1. Ti2V3C4 (C2/m): SOGGA volume 10 Å³/atom
2. WTiZr2S8 (C2/m): PET-MAD-S 1.6 (machine-learned potential) elastic Debye temperature 314.7 K
3. Cd5SeTe4 (R-3m): r2SCAN density 7.063 g/cm³, mean distance to the nearest neighbour 2.986 Å, lattice constant a 4.238 Å, lattice constant c 52.22 Å, mean distance from the Cd site to its 6 nearest neighbours 3.004 Å
4. Pt3Au6ZnHg2 (Cmm2): r2SCAN+SOC density of states within about 0.4 eV of the Fermi level 0.318 states/eV per atom